Calculated properties

Task: estimate the r2SCAN meta-GGA result for In4CuLa in Cmcm, No. 63.
Answer: reflectance at 450 nm 62 %, reflectance at 550 nm 64 %, reflectance at 633 nm 67 % and reflectance at 650 nm 67 %

Task: estimate the r2SCAN meta-GGA result for SrYAl in Cmcm.
Answer: reflectance at 450 nm 47 %, reflectance at 550 nm 53 %, reflectance at 633 nm 52 % and reflectance at 650 nm 51 %

Task: estimate the r2SCAN meta-GGA result for Mg5Sb4 in Cmce.
Answer: reflectance at 450 nm 50 %, reflectance at 550 nm 48 %, reflectance at 633 nm 48 % and reflectance at 650 nm 48 %

Q: What does r2SCAN meta-GGA give for PtIr2Mg3La3 in P-62m, No. 189?
A: The reflectance at 450 nm is 53 %, the reflectance at 550 nm is 53 %, the reflectance at 633 nm is 54 % and the reflectance at 650 nm is 55 %.

Q: What does r2SCAN meta-GGA give for Sn4RuSr in I4/mcm, No. 140?
A: The reflectance at 450 nm is 43 %, the reflectance at 550 nm is 36 %, the reflectance at 633 nm is 39 % and the reflectance at 650 nm is 40 %.

Task: estimate the r2SCAN meta-GGA result for GaNi12B5 in Immm, No. 71.
Answer: reflectance at 450 nm 57 %, reflectance at 550 nm 60 %, reflectance at 633 nm 61 % and reflectance at 650 nm 61 %

Q: What does r2SCAN meta-GGA give for Ti4CuN3 in P63/mmc, No. 194?
A: The reflectance at 450 nm is 54 %, the reflectance at 550 nm is 61 %, the reflectance at 633 nm is 63 % and the reflectance at 650 nm is 60 %.

Task: estimate the r2SCAN meta-GGA result for Pd6Ba2SiAs in R-3m, No. 166.
Answer: reflectance at 450 nm 47 %, reflectance at 550 nm 47 %, reflectance at 633 nm 44 % and reflectance at 650 nm 43 %

Task: estimate the r2SCAN meta-GGA result for Cd2Ca in Imma, No. 74.
Answer: reflectance at 450 nm 62 %, reflectance at 550 nm 68 %, reflectance at 633 nm 70 % and reflectance at 650 nm 71 %

Q: What does r2SCAN meta-GGA give for half-Heusler ZnNiSb?
A: The reflectance at 450 nm is 61 %, the reflectance at 550 nm is 43 %, the reflectance at 633 nm is 37 % and the reflectance at 650 nm is 36 %.

Task: estimate the r2SCAN meta-GGA result for Cu2Mg2Y in P21/m, No. 11.
Answer: reflectance at 450 nm 55 %, reflectance at 550 nm 59 %, reflectance at 633 nm 64 % and reflectance at 650 nm 64 %

Q: What does r2SCAN meta-GGA give for Zn8Ir4La in I4/mmm, No. 139?
A: The reflectance at 450 nm is 44 %, the reflectance at 550 nm is 42 %, the reflectance at 633 nm is 54 % and the reflectance at 650 nm is 57 %.

Task: estimate the r2SCAN meta-GGA result for Al4Au3PdCa2 in P-4m2, No. 115.
Answer: reflectance at 450 nm 64 %, reflectance at 550 nm 61 %, reflectance at 633 nm 69 % and reflectance at 650 nm 70 %

Task: estimate the r2SCAN meta-GGA result for Pd5Sb2 in C2/m, No. 12.
Answer: reflectance at 450 nm 48 %, reflectance at 550 nm 53 %, reflectance at 633 nm 55 % and reflectance at 650 nm 56 %

Q: What does r2SCAN meta-GGA give for In2AuHf3 in P4/mmm, No. 123?
A: The reflectance at 450 nm is 45 %, the reflectance at 550 nm is 44 %, the reflectance at 633 nm is 48 % and the reflectance at 650 nm is 50 %.

Q: What does r2SCAN meta-GGA give for RuWB in C2/m, No. 12?
A: The reflectance at 450 nm is 56 %, the reflectance at 550 nm is 57 %, the reflectance at 633 nm is 53 % and the reflectance at 650 nm is 53 %.

Q: What does r2SCAN meta-GGA give for Rh2MoZr3 in P4/mmm, No. 123?
A: The reflectance at 450 nm is 53 %, the reflectance at 550 nm is 55 %, the reflectance at 633 nm is 56 % and the reflectance at 650 nm is 56 %.

Q: What does r2SCAN meta-GGA give for Ca3Ni2Zn7 in R-3m?
A: The reflectance at 450 nm is 65 %, the reflectance at 550 nm is 63 %, the reflectance at 633 nm is 62 % and the reflectance at 650 nm is 64 %.

Q: What does r2SCAN meta-GGA give for Nb14MoRh in P4/mmm?
A: The reflectance at 450 nm is 59 %, the reflectance at 550 nm is 63 %, the reflectance at 633 nm is 64 % and the reflectance at 650 nm is 65 %.

Task: estimate the r2SCAN meta-GGA result for Al9Pd2Ca3 in Immm, No. 71.
Answer: reflectance at 450 nm 57 %, reflectance at 550 nm 57 %, reflectance at 633 nm 60 % and reflectance at 650 nm 60 %

Task: estimate the r2SCAN meta-GGA result for Sc4RuPd3 in P4/mmm.
Answer: reflectance at 450 nm 33 %, reflectance at 550 nm 44 %, reflectance at 633 nm 55 % and reflectance at 650 nm 56 %

Q: What does r2SCAN meta-GGA give for ErHg in Pm-3m?
A: The reflectance at 450 nm is 53 %, the reflectance at 550 nm is 49 %, the reflectance at 633 nm is 49 % and the reflectance at 650 nm is 49 %.

Task: estimate the r2SCAN meta-GGA result for GaAuV6 in Pm-3, No. 200.
Answer: reflectance at 450 nm 57 %, reflectance at 550 nm 60 %, reflectance at 633 nm 59 % and reflectance at 650 nm 59 %

Task: estimate the r2SCAN meta-GGA result for GaZnRuCo in I-4m2, No. 119.
Answer: reflectance at 450 nm 47 %, reflectance at 550 nm 54 %, reflectance at 633 nm 60 % and reflectance at 650 nm 61 %